Simulation summary

We ran PBE on cubic Ni₂₁B₆Ge₂ [Fm-3m] and found that its highest spin moment of any atom is 0.110 μ_B. We ran PBE on orthorhombic Zn₃Ca₂O₅ [Immm] (at 16 GPa) and found that its calculated band-gap energy is 0.58 eV. We ran PBE on elpasolite Cs2LiLaCl6 [Fm-3m] and found that its mean atomic volume is 31.9 A^3/atom. We ran PET-OMAD-S (machine-learned potential) on tetragonal B₂PN [P-4m2] and found that its mean atomic volume is 8.7 A^3/atom.